PET-OMat-S (machine-learned potential) gives HfMo2VO8 (P-4m2, no. 115) (remark: doubtful: it relaxed to a cell whose proportions differ from the given one's by over 8%) a Voigt–Reuss–Hill shear modulus of 44.73 GPa, a modulus of elasticity (Hill average) of 123.4 GPa, a single-crystal elastic constant C11 of 296.6 GPa, a single-crystal elastic constant C12 of 161.0 GPa, a single-crystal elastic constant C13 of 115.7 GPa and a single-crystal elastic constant C33 of 205.1 GPa.